{"formula": "Σ9 (110)/(-7-78)[1-10] asymmetric tilt grain boundary in bcc Mo", "xc": "r2SCAN", "remark": "this method missed its lab check", "grain boundary energy [J m⁻²]": 2.262, "interface excess volume per area [angstrom]": 0.27}